indium gallium oxide (amorphous, 2 In per 1 Ga), O atom (bonded to 1 In and 2 Ga at 1.95 to 2.28 Å), melt-quench model no. 3, without defects by r2SCAN with semicore states (remark: such values missed their lab check; a learned potential made the glass) -> quadrupole coupling C_Q of ¹⁷O -4.65 MHz
a-InGaZnO (In:Ga:Zn = 2:3:1), O atom (bonded to 2 In and 1 Ga; 2.82 Å from the defect) at an O vacancy holding one H (charge -1; as H on metal; the missing O was bonded to 2 In, 1 Ga and 1 Zn; nearest metals In at 1.7 Å, Zn at 2.2 Å, Ga at 2.3 Å, In at 3.1 Å and Ga at 3.4 Å) by DFT-r2SCAN (remark: such values missed their lab check; a learned potential made the glass; it may ionize in a larger cell; metals trap two of the electrons, and in HSE06 such forms are almost never as stable as charge +1; the sign means little, as η is near 1) -> quadrupole coupling C_Q of ¹⁷O 4.93 MHz, field-gradient asymmetry η 0.95
amorphous Ga-Zn oxide (Ga:Zn = 5:1), O atom (bonded to 2 Ga and 2 Zn; 2.51 Å from the defect) at interstitial H (charge +1; as a hydroxyl; nearest metals Ga at 2.3 Å, Ga at 2.4 Å, Ga at 2.6 Å, Zn at 2.6 Å and Ga at 3.1 Å) by LAK on r2SCAN geometries (remark: such values missed their lab check; a learned potential made the glass) -> quadrupole coupling C_Q of ¹⁷O -3.20 MHz